Computed values

compound, symmetry, case, method, remark, result
La2Rh, -, "(11-20) film, about 8 Å thick, with Ce for the outermost La", optPBE-vdW, -, electron work function 3.29 eV
Al6P2As3Sb, P3m1, "Se substituting for As (site 3 of 3), 1 in 12", DFT (LDA), doubtful: it includes the strain energy of another functional's geometry, ΔE_sub 0.32 eV
K2NiF4, I4/mmm, "(001) surface, 6.5 Å film", r²SCAN+rVV10, not the ground state, E_vac − E_CBM 1.75 eV
LaCo2, "P6/mmm, no. 191", "Lu_{La}, 1 in 8", optPBE-vdW, doubtful: it includes the strain energy of another functional's geometry, ΔE_sub -0.18 eV